Computed values

near-interfacial oxygen vacancy in the GeO<sub>2</sub>/Ge(001) system, 0.4 Å into the a-GeO<sub>2</sub> from interface 1 / HSE06 (remark: one site in one model; a metastable level; this method missed its lab check) / -1/-2 CTL with respect to the VBM of Ge 0.56 eV